According to r2SCAN meta-GGA, Ti3NbIr2 in Cmmm, no. 65 has a ρλ along the worst axis of 25.7 ×10⁻¹⁶ Ω m². At the r²SCAN+U level, LaCr2CmO6 in Pmc2_1, no. 26 shows a principal component of the electric field gradient at the lanthanum site of -11.3 ×10²¹ V/m², an EFG asymmetry (La) of 0.56, a magnitude of e²qQ/h at the La site of 56.1 MHz, a highest nuclear quadrupole resonance frequency of lanthanum of 11.6 MHz, a principal component of the electric field gradient at the chromium site of 0.196 ×10²¹ V/m² and an EFG asymmetry (Cr) of 0.29. At the r²SCAN+rVV10 level, C12H20BPSi in P2_1, no. 4 shows a n(Si 3p) per atom summed over filled states of 2.0, an occupied Si 3p band center relative to the valence band maximum of -3.85 eV, a n(B 2p) per atom summed over filled states of 2.8, an occupied B 2p band center relative to the valence band maximum of -1.33 eV, a n(C 2p) per atom summed over filled states of 3.3 and an occupied C 2p band center relative to the valence band maximum of -4.05 eV. According to r²SCAN+rVV10, Sb4Te2Se in R-3m, no. 166 has a K0 of 33 GPa.